Computed values

Q: What does PET-MAD-S 1.6 (machine-learned potential) give for NbTa2N3 (P3)?
A: The Hill shear modulus is 175.2 GPa, the E_VRH is 433.6 GPa, the C11 is 488.5 GPa, the C12 is 205.2 GPa, the C13 is 120.4 GPa and the C33 is 611.5 GPa.